Simulation summary

We ran DFT (LDA) on Sb3Al3PAs5 [P3m1] and found that its energy of formation is -0.04 eV/atom.
We ran DFT-PBEsol on TiSiO₄ [P2] and found that its energy of formation is -2.95 eV/atom.
When ordered SnHf₀.₅Ti₀.₅O₃ [I4mm] is calculated with DFT-PBEsol, the energy of formation is -2.41 eV/atom.
When PbMgFeH6 [F-43m] is calculated with DFT-PBE, the energy of formation is 0.04 eV/atom.
We ran RPBE on MnSbO₃ [R3m] (remark: doubtful: it includes the strain energy of another functional's geometry) and found that its energy of formation is -1.36 eV/atom.
When ordered PtGe₀.₃₇₅Si₀.₆₂₅ [Pm] is calculated with DFT-PBEsol (remark: doubtful: it includes the strain energy of another functional's geometry), the energy of formation is -0.65 eV/atom.
When ordered Al₀.₂₅Ga₀.₇₅BNP [P-6m2] is calculated with PET-OMAD-S+D3(BJ) (machine-learned potential), the energy of formation is -0.17 eV/atom.
When WS₃ (tungsten sulfide) [P2₁/c] is calculated with DFT (r2SCAN) (remark: doubtful: it includes the strain energy of another functional's geometry), the energy of formation is -0.39 eV/atom.
We ran SevenNet-l3i5 (machine-learned potential) on ordered K₀.₅Li₀.₅TaO₃ [R3m] and found that its energy of formation is -2.64 eV/atom.
We ran DFT-PBEsol on SnSi₄CGe₄ [R3m] and found that its energy of formation is 0.29 eV/atom.
We ran vdW-DF-C09 on Au3Ag3Sn2 [Pm] (remark: doubtful: it includes the strain energy of another functional's geometry) and found that its energy of formation is 0.06 eV/atom.
In experiments on Nb5Si3 (I4/mcm), the formation enthalpy is -116 kcal/mol (298 K). When Nb5Si3 [P63/mcm] is calculated with PET-OMAD-S (machine-learned potential), the energy of formation is -0.66 eV/atom.
When B6As [R-3m] is calculated with r2SCAN+SOC (remark: doubtful: it includes the strain energy of another functional's geometry), the energy of formation is -0.21 eV/atom.
We ran DFT-PBEsol on the Ti-Co-Pd compound TiCo₂Pd [P4mm] (remark: doubtful: it includes the strain energy of another functional's geometry) and found that its energy of formation is -0.16 eV/atom.
We ran DFT (r2SCAN) on SnSi₅C₃Ge₃ [Cm] and found that its energy of formation is 0.26 eV/atom.
We ran DFT-PBEsol on SmCe [P4/mmm] and found that its energy of formation is 0.16 eV/atom.
We ran WC on the Ir-Ni-Cu-Al compound IrNiCuAl₃ [Cmcm] (remark: doubtful: it includes the strain energy of another functional's geometry) and found that its energy of formation is -0.44 eV/atom.
We ran DFT (LDA) on MgMn₂O₄ (magnesium manganese oxide) [Fd-3m] and found that its energy of formation is -2.22 eV/atom.
We ran DFT (r2SCAN) on Na₂YS₂F [Cmmm] and found that its energy of formation is -2.23 eV/atom.
When Ga2NAs [R3m] is calculated with PBE+D2 (remark: doubtful: it includes the strain energy of another functional's geometry), the energy of formation is -0.14 eV/atom.
We ran DFT-PBEsol on B₂NP [R3m] and found that its energy of formation is -0.33 eV/atom.
We ran DFT-PBEsol on BaSnS₂ (barium tin sulfide) [P2₁/c] and found that its energy of formation is -1.36 eV/atom.
We ran RPBE+D3 on ordered In₀.₅Ga₀.₅Sb [P3m1] and found that its energy of formation is -0.14 eV/atom.
When Ca₃ScFeO₆ (calcium scandium iron oxide) [R-3c] is calculated with PBE+U, the energy of formation is -3.08 eV/atom.
When the Ti-Co-Ni compound Ti₄Co₅Ni [P4/mmm] is calculated with MACE-MPA-0 (machine-learned potential), the energy of formation is -0.31 eV/atom.
We ran DFT-PBEsol on LiNbSe₃ (lithium niobium selenide) [C2/m] and found that its energy of formation is -0.79 eV/atom.
When Ga₄Cl₇ (gallium chloride) [R-3m] is calculated with DFT (r2SCAN), the energy of formation is -1.06 eV/atom.
When β-MoGe2 [I4/mmm] is calculated with PET-OMAD-S (machine-learned potential), the energy of formation is -0.24 eV/atom.
We ran PET-OMat-S (machine-learned potential) on the Fe-Co-Pt compound Fe₅Co₃Pt₂ [P4/mmm] and found that its energy of formation is -0.11 eV/atom.
We ran PET-OMat-S (machine-learned potential) on ordered CsBa₁.₅Sr₁.₅ [R3m] and found that its energy of formation is 0.15 eV/atom.
When Na₃CuO₃ (sodium copper oxide) [P4₂/mnm] is calculated with DFT-PBEsol, the energy of formation is -1.18 eV/atom.
We ran DFT (r2SCAN) on Ga2AlAs3 [Cm] (Cm order with 50% unlike pairs) (remark: doubtful: it includes the strain energy of another functional's geometry) and found that its energy of formation is -0.51 eV/atom.